crystal  system  theory  remark  back-bond strength as mean ICOHP before modification, Si–C bonds that stay intact at surface Si bonding to 1 added F [eV]  final-state average ICOHP of the unbroken back bonds to C of surface Si atoms having 1 added F neighbours [eV]
initially bare 4H-SiC(11-20), after adsorbing 11.2 HF per nm²  1.07 nm² cell  r2SCAN+rVV10  a rebuilt layer, which a real surface needn't reach; from a provisional projection  -8.34  -7.45